Computed values

| compound | symmetry | case | theory | E_f [eV per atom] |
|---|---|---|---|---|
| TiNBr | Pca21 | - | HSE06+D3 | -1.33 |
| Cs2LiAlF6 | R-3m | - | r2SCAN | -3.43 |
| RbPt4Sb2 | Cmmm, no. 65 | - | r2SCAN | -0.39 |
| BeSiBN3 | Cc | - | r2SCAN | -1.27 |
| LiFeRuI6 | P312, no. 149 | - | r²SCAN+U+rVV10 | -0.46 |
| Zr6Ta3Mo2C9 | R-3m, no. 166 | non-spin-polarized | r2SCAN | -0.77 |
| RbTlS | P6_3/mmc, no. 194 | - | r²SCAN+rVV10 | -0.76 |
| Th2Te5Se | Pmmn | - | r2SCAN | -1.25 |
| Cs2Zn3N2S | P21/m | - | r2SCAN | -0.42 |
| Na2Rh6Tl2Pb3 | P3m1, no. 156 | - | r2SCAN | -0.10 |
| K2PbI4 | I4/mmm, no. 139 | - | r2SCAN | -1.26 |
| Ba2BiUO6 | R-3, no. 148 | - | r2SCAN | -2.90 |
| Co2FeS6 | Pnnm | - | PBE | -0.41 |
| LiRh4As2 | R-3m, no. 166 | - | r²SCAN+rVV10 | -0.56 |
| Cs2MgCrCl6 | C2/m, no. 12 | - | r²SCAN+U+rVV10 | -2.04 |
| Tl2CuBeCl6 | P21/m | - | r²SCAN+rVV10 | -1.25 |